Calculated properties

We ran DFT-r2SCAN on a substitutional chromium impurity at the tungsten site (Cr_W) in cubic ordered Hf₀.₅Zr₀.₅W₂ (F4̄3m) (1 in 16) and found that its average DOS within approximately ±0.4 eV of the Fermi level is 0.457 states/eV per atom.
When C40 TaGe₂ is calculated with RPBE, the average DOS within approximately ±0.4 eV of the Fermi level is 0.341 states/eV per atom.
We ran DFT-PBEsol on Ga4Sb3As (P-43m) (remark: doubtful) and found that its average DOS within approximately ±0.4 eV of the Fermi level is 0.037 states/eV per atom.
When Co substituting for Ni (next to 6 Ni and 6 Ru) in Ni4FeRu3 (R-3m) (25% Co) is calculated with PW91, the average DOS within approximately ±0.4 eV of the Fermi level is 1.321 states/eV per atom, the spin polarization near EF is -15.96 %, the total magnetization of the cell is 6.044 μ_B and the highest spin moment of any atom is 2.797 μ_B.
When monoclinic TiVSi₄ (P2₁/m) is calculated with DFT-PBE, the average DOS within approximately ±0.4 eV of the Fermi level is 0.484 states/eV per atom.
When a substitutional tin impurity at the aluminum site (Sn_Al) in C11b Cr₂Al (1 in 9) is calculated with DFT (LDA), the average DOS within approximately ±0.4 eV of the Fermi level is 0.797 states/eV per atom.
When a neutral palladium self-interstitial (Pdᵢ) in cubic PdCd₃ (Pm3̄m) (32-atom cell) is calculated with DFT-PBEsol, the average DOS within approximately ±0.4 eV of the Fermi level is 0.315 states/eV per atom.
We ran TPSS on ZrVTe8 (P422) and found that its average DOS within approximately ±0.4 eV of the Fermi level is 0.338 states/eV per atom, its spin polarization near EF is 6.97 % and its highest spin moment of any atom is 0.831 μ_B.
When a neutral selenium-on-palladium antisite defect (Se_Pd) in trigonal PdSe (P3̄m1) (36-atom cell) is calculated with DFT-r2SCAN, the average DOS within approximately ±0.4 eV of the Fermi level is 0.531 states/eV per atom.
We ran DFT (LDA) on a neutral nitrogen interstitial (Nᵢ) in rhombohedral PtTe (R3̄m) (28-atom cell) and found that its average DOS within approximately ±0.4 eV of the Fermi level is 0.470 states/eV per atom.
When a neutral boron interstitial (Bᵢ) in rhombohedral Hf₂Mo₂C₃ (R3m) (28-atom cell) is calculated with DFT-PBE, the average DOS within approximately ±0.4 eV of the Fermi level is 0.463 states/eV per atom.
When orthorhombic LiTi₂O₄ (Imm2) is calculated with DFT-PBEsol, the average DOS within approximately ±0.4 eV of the Fermi level is 0.228 states/eV per atom.
When W substituting for Nb (6-fold site) in Nb3B2 (P4/mbm) (1 in 18) is calculated with DFT-r2SCAN, the average DOS within approximately ±0.4 eV of the Fermi level is 0.278 states/eV per atom.
When a neutral selenium-on-platinum antisite defect (Se_Pt) in trigonal TaPtSe₄ (P3̄m1) (24-atom cell) is calculated with rev-vdW-DF2, the average DOS within approximately ±0.4 eV of the Fermi level is 0.348 states/eV per atom.
When Pb substituting for Al in LuAl3 (P63/mmc) (1 in 18) is calculated with DFT-PBEsol, the average DOS within approximately ±0.4 eV of the Fermi level is 0.360 states/eV per atom.
When hexagonal TiMoS₄ (P6̄m2) is calculated with optB88-vdW, the average DOS within approximately ±0.4 eV of the Fermi level is 0.211 states/eV per atom.